Computed values

* magnesium zirconium sulfide Mg7Zr2S11 (C2/m, no. 12): DFT (PBEsol) density ρ 3.06 g/cc
* Li2Co3O6 (C2/m): r2SCAN+U density ρ 4.94 g/cc, formation energy ΔE_cp relative to the most competing phases 32 meV/atom
* MnNiSiO5 (C2/c, no. 15): r2SCAN+U density ρ 4.38 g/cc
* UNpWB6 (P6mm): DFT (r2SCAN) density ρ 12.89 g/cc, formation energy ΔE_cp relative to the most competing phases 59 meV/atom, cohesive energy per atom 6.62 eV per atom, DOS at the Fermi level 0.55 per eV per atom
* strontium calcium molybdenum oxide SrCaMo2O6 (Pmc21, no. 26): DFT (r2SCAN) density ρ 5.63 g/cc, formation energy ΔE_cp relative to the most competing phases 39 meV/atom, cohesive energy per atom 5.83 eV per atom, DOS at the Fermi level 0.32 per eV per atom
* manganese iron beryllium boride MnFeBeB (Pmn21, no. 31): DFT (r2SCAN) density ρ 6.20 g/cc, formation energy ΔE_cp relative to the most competing phases 91 meV/atom, cohesive energy per atom 4.70 eV per atom, DOS at the Fermi level 0.25 per eV per atom
* intermetallic CoNi11In6 (Cm, no. 8): DFT (PBEsol) density ρ 9.27 g/cc, DOS at the Fermi level 0.81 per eV per atom
* silver zinc tin telluride Ag2ZnSnTe4 (I-42m, no. 121): r2SCAN+rVV10 density ρ 5.98 g/cc, formation energy ΔE_cp relative to the most competing phases 37 meV/atom, cohesive energy per atom 2.90 eV per atom
* ytterbium oxide Yb2O3 (P-3m1, no. 164): DFT (r2SCAN) density ρ 10.25 g/cc, formation energy ΔE_cp relative to the most competing phases 68 meV/atom, cohesive energy per atom 5.91 eV per atom [experimental value: Yb2O3 (Ia-3): density 9.2 g/cm³ (approximate)]
* yttrium cobalt boride YCo4B4 (P42/nmc, no. 137): DFT (r2SCAN) density ρ 7.06 g/cc, DOS at the Fermi level 0.292 per eV per atom
* IrW2Te4I3 (P312): r2SCAN+D4 density ρ 8.02 g/cc, formation energy ΔE_cp relative to the most competing phases 124 meV/atom
* Ti3Fe3C (P4/nmm): DFT (r2SCAN) density ρ 6.13 g/cc, formation energy ΔE_cp relative to the most competing phases 109 meV/atom, cohesive energy per atom 5.45 eV per atom, DOS at the Fermi level 0.51 per eV per atom